Calculated properties

## bare Rh(111) slab, MoCl5 adsorbed, 10 Pa gas pressure, 0.99 nm² cell
transition-state theory on rev-vdW-DF2//r2SCAN+rVV10 results
remark: this method missed its lab check on desorption; its electronic state is in doubt; r2SCAN+rVV10's magnetism here may be an artefact
log10(θ) at adsorption-desorption equilibrium for the intact molecule, 250 °C, reactions ignored: 0.0

## Si(100)-(2×1), with one H on each dimer atom, reaction Si-H* + aniline → Si-NHPh* + H2, 1.18 nm² cell, gas at 10 Pa
transition-state theory on HSE06-D3(BJ)//r2SCAN+rVV10 results
remark: r2SCAN+rVV10 missed its lab check on sticking probabilities; a lower path may exist; with estimated vibrations
base-10 logarithm of the per-site net rate in s⁻¹ at 150 °C, assuming no competing reactions: -15.1
base-10 logarithm of the per-site net rate in s⁻¹ at 250 °C, assuming no competing reactions: -12.3
base-10 logarithm of the per-site net rate in s⁻¹ at 350 °C, assuming no competing reactions: -10.5
base-10 logarithm of the per-site net rate in s⁻¹ at 450 °C, assuming no competing reactions: -9.1

## reduced-density amorphous InGaZnO4 (ρ = 4.75 g cm⁻³), In atom (with a share of the trapped electrons; neighbours O at 2.14, 2.14 and 2.18 Å; nearest metal In at 2.96 Å; 1.87 Å from the defect) at an O vacancy (charge 0; the missing O was bonded to 3 In; nearest metals In at 1.9 Å, In at 2.0 Å, In at 3.0 Å, Zn at 3.3 Å and In at 3.6 Å)
r2SCAN meta-GGA results
remark: such values missed their lab check, which had only other elements; a learned potential made the glass
¹¹⁵In NQCC (C_Q): 119 MHz
asymmetry parameter of the nuclear quadrupole interaction: 0.71

## tetragonal rutile stannic oxide, substitutional boron on the tin site
r2SCAN with HSE06 band edges results
remark: this method missed its lab check
highest stable charge state: 3 e
minimum stable charge q_min: -1 e

## copper (Cu) in Fm-3m, cubic, randomly distributed substitutional P on Cu sites, concentration of 12.0 per 100 host sites
GGA-PBEsol results
smallest nearest-neighbour separation between phosphorus atoms: 2.42 angstrom
d_min(P–Cu): 2.26 angstrom
smallest nearest-neighbour separation between copper atoms: 2.43 angstrom

## Cl2 adsorbed on bare α-quartz SiO2(0001), closed by siloxane bridges, coverage 0.70 per nm², intact
rev-vdW-DF2//r2SCAN+rVV10 results
remark: not checked against measurements
adsorption energy, negative when adsorption is favourable: -0.17 eV

## a free-standing (001) film of 6 cation layers cut from monoclinic (P21/c) Hf0.5Zr0.5O2, Hf and Zr in alternate planes, with 4 H2O taken up on each face per 27 Å² cell
HSE06 on r2SCAN+rVV10 geometries results
remark: the same calculation in r2SCAN+rVV10 missed its lab check
surface energy (mean of both faces, relative to the crystal and free H2O at 0 K): -0.6 J/m2
total-energy change on adsorption per H2O added to the pristine slab (negative if stabilizing): -0.885 eV

## reaction Al(MeCp)(CH3)* → Al(MeCp)* + CH3* on Al/Sc-terminated Al3Sc(111)
harmonic transition-state theory on r2SCAN+rVV10//rev-vdW-DF2 results
remark: the same calculation in rev-vdW-DF2 missed its lab check on barriers
log10 of the rate constant of the forward reaction in s⁻¹ at 200 °C: 6.3
log10 of the rate constant of the forward reaction in s⁻¹ at 300 °C: 7.5
log10 of the rate constant of the forward reaction in s⁻¹ at 400 °C: 8.3
log10(k_rev/s⁻¹) at 300 °C, per site at unit coverages: 4.9

## antipolar orthorhombic (Pbca) HfO2 with Ti on 37.5% of the cation sites, stress-free, one quasi-random Hf20Ti12O64 cell
DFT-LDA results
remark: not checked against measurements
min(apc, bpc, cpc): 4.831 angstrom
intermediate pseudocubic lattice parameter: 4.905 angstrom
longest pseudocubic lattice parameter: 5.078 angstrom

## hydroxylated m-HfO2(-111) slab with 2.3 singly coordinated and 2.3 bridge-bonded OH groups per nm² of surface, Cl atom (in Cl3Hf; bonded to Hf, and to Hf of the surface; Cl-Hf 2.50 Å, Cl-surface Hf 2.69 Å) of the adsorbed product of the step O-H* + HfCl4 → O-HfCl3* + HCl, surface coverage 0.76 nm⁻²
HSE06 ΔSCF on r2SCAN+rVV10 geometries results
remark: its lab check passed, but had no case like this; the product may have lower forms
Cl 2p3/2 binding energy (referenced to the vacuum level of the adsorbate-free surface, calibrated to one measured line): 203.96 eV

## BeHfSi in P6_3/mmc, hexagonal, geometry optimized at the r²SCAN level
r2SCAN meta-GGA results
⟨vF⟩: 6.52 ×10⁵ m/s

## gas-phase dissociative electron attachment e⁻ + Mo(allyl)3 → Mo(allyl)2⁻ + allyl
B2GP-PLYP-D3(BJ)//ωB97X-D3(BJ) results
remark: not checked against measurements; a ground state's spin is unsure
thermodynamic energy threshold E_thr at 0 K: 2.06 eV

## gaseous HfCl3(NCO), name: trichloro(isocyanato)hafnium
binary-encounter-Bethe (BEB) theory on Hartree-Fock orbitals with an ωB97M-V threshold results
remark: not checked against measurements; Hartree-Fock's electronic state may differ from DFT's
total electron-impact ionization cross section at the peak: 15.9 Å²
incident electron energy at maximum ionization cross section: 79 eV

## Ni segregated to the Σ7 (21-30)[0001] symmetric tilt GB in hexagonal close-packed Ru, dopant on Ru site, 3.28 dopant atoms/nm²
r2SCAN + Landauer transport results
remark: this method missed its lab check on pure metals' clean boundaries; the solute changed the boundary's structure; may not be converged
excess specific resistance relative to the clean boundary: -0.012 fΩ m²
RA: 0.563 fΩ m²
mean electron reflectance: 45.2 %
G/A (Landauer): 0.8025 ×10¹⁵ S/m²

## hydrogen-covered Si(001)-(2×1) surface, apart from the reaction site, with one germanium atom directly underneath that site, reaction SiH2Cl2(g) → SiH2Cl* + Cl* (dissociative adsorption) at the two atoms of one dimer (bare Si and bare Si), 2.36 nm² supercell
r2SCAN+rVV10 results
d(Si-Si) of the new bond, product: 2.33 angstrom
new Cl-Si bond length in the product: 2.09 angstrom

## amorphous In2O3, O atom (bonded to 4 In; 2.54 Å from the defect) at an O vacancy (charge 0; the missing O was bonded to 4 In; nearest metals In at 1.6 Å, In at 1.8 Å, In at 2.2 Å, In at 2.5 Å and In at 3.6 Å)
HSE06 on r2SCAN geometries results
remark: such values missed their lab check; a learned potential made the glass
C_Q (e²qQ/h) of ¹⁷O: 2.51 MHz

## tetragonal PbTiO3 in P4mm, Zn on Ti's site, with the pure elements as reservoirs
rev-vdW-DF2 with HSE06 band edges results
remark: not checked against measurements
ΔHf (EF = E_VBM + Eg/2): 5.38 eV
energetically most favorable charge state, Fermi level halfway between VBM and CBM: -2 e

## one W atom on a substrate-free 1T-HfSe2 single layer with an isolated Se vacancy in the upper atomic plane of Se
r2SCAN+rVV10 results
remark: this method missed its lab check
depth of the deepest binding site below the free-atom energy (positive if bound): 4.55 eV
most favourable site energy per W atom relative to bulk W: 3.80 eV
most favourable site energy, adatom on the perfect sheet taken as zero: -0.53 eV

## W in Im-3m, randomly placed interstitial N atoms, 6.0 per 100 lattice sites
GGA-PBEsol results
typical nearest-neighbour N–N separation: 4.09 angstrom
typical interatomic distance from nitrogen to the closest tungsten atom: 1.94 angstrom
typical nearest-neighbour W–W separation: 2.67 angstrom

## gaseous TiF⁻, triplet, anion of: titanium monofluoride
r2SCAN-D4//ωB97X-D3(BJ) results
remark: the singlet is spin-contaminated, so the true gap is probably about twice this
ΔE_elec(singlet − triplet): 0.38 eV

## reaction NiCp(NO)* → Ni(cyclo[CCHCHCHCH])(NO)* + H* on Al/Ni-terminated NiAl(110)
harmonic transition-state theory on rev-vdW-DF2 results
remark: this method missed its lab check on barriers
log10 of the rate constant of the forward reaction in s⁻¹ at 200 °C: -2.0
log10 of the rate constant of the forward reaction in s⁻¹ at 300 °C: 0.6
log10 of the rate constant of the forward reaction in s⁻¹ at 400 °C: 2.4
log10(k_rev/s⁻¹) at 300 °C, per site at unit coverages: 5.8
log10 of the reactive sticking coefficient at 300 °C: 0.0

## an isolated pair of neutral Ru and Pt atoms, lowest electronic state found, relative to the separate atoms
scalar-relativistic LDA results
remark: not checked against measurements
V(r = 0.4 Å): 7744.1 eV
V(r = 0.45 Å): 5373.5 eV
V(r = 0.5 Å): 3814.9 eV
V(r = 0.6 Å): 2073.8 eV
V(r = 0.7 Å): 1191.7 eV
V(r = 0.8 Å): 693.7 eV

## dissociation of adsorbed AlI into adsorbed Al and I on Mo(321)
rev-vdW-DF2 results
length of the breaking Al-I bond in the transition state: 3.33 angstrom
abs(ν_imag) at the TS, rigid slab: 27 cm-1
net Bader charge on the adsorbate in the activated complex: 0.11 e
ΔZPE‡ (forward): 0.00 eV

## amorphous Al2O3 with 7.2 OH per nm², reaction O-H* + PH2(tBu) → O-PH(tBu)* + H2 (PH2(tBu) = (tert-butyl)phosphine), 1.11 nm² cell
r2SCAN+rVV10 results
remark: not checked against measurements; one patch of a glass that a learned potential made; the slab has a lower form
adsorbed-product state energy with respect to the isolated reactants: -0.55 eV
E(separated products) − E(separated reactants): -0.48 eV
reaction energy for desorption of the gaseous product: 0.06 eV